First-principles data

* gas-phase ligand exchange MoOCl4 + Al(N(CH3)2)3 → MoO(N(CH3)2)Cl3 + Al(N(CH3)2)2Cl: ωB97X-D3(BJ) Mo-Cl distance (reacting bond in the first reactant) 2.27 Å, Mo-Cl Mayer bond order (reacting bond in the first reactant) 1.09, Hirshfeld charge on the Mo in the first reactant 0.82 e, Al-N distance (reacting bond in the second reactant) 1.78 Å, Al-N Mayer bond order (reacting bond in the second reactant) 1.11, Hirshfeld charge on the Al in the second reactant 0.58 e
* transition state of the gas-phase ligand exchange MoCp2Cl2 + Al(CH3)3 → Mo(CH3)Cp2Cl + Al(CH3)2Cl, along the singlet reaction coordinate: ωB97X-D3(BJ) (remark: spin-contaminated) Mo-Cl distance (breaking bond) 3.85 Å, Mo-Cl Mayer bond order (breaking bond) 0.05, Al-C distance (breaking bond) 2.00 Å, Al-C Mayer bond order (breaking bond) 0.98, Mo-C distance (forming bond) 4.49 Å, Mo-C Mayer bond order (forming bond) 0.00
* the reactant complex of the gas-phase insertion Mo((CH3)3CN)2Cl2 + SiCl2 → Mo((CH3)3CN)2(SiCl3)Cl, singlet: ωB97X-D3(BJ) Mo-Cl distance (bond that the reaction breaks) 2.48 Å, Mo-Cl Mayer bond order (bond that the reaction breaks) 0.58, Mo-Si distance (bond that the reaction forms) 3.60 Å, Mo-Si Mayer bond order (bond that the reaction forms) 0.02, Si-Cl distance (bond that the reaction forms) 2.32 Å, Si-Cl Mayer bond order (bond that the reaction forms) 0.65
* transition state for the gas-phase protolysis reaction MoO2Cl2 + PH3 → MoO2(PH2)Cl + HCl, along the singlet reaction coordinate: ωB97X-D3(BJ) Mo-Cl distance (breaking bond) 2.64 Å, Mo-Cl Mayer bond order (breaking bond) 0.50, H-P distance (breaking bond) 1.77 Å, H-P Mayer bond order (breaking bond) 0.38, Mo-P distance (forming bond) 2.53 Å, Mo-P Mayer bond order (forming bond) 0.82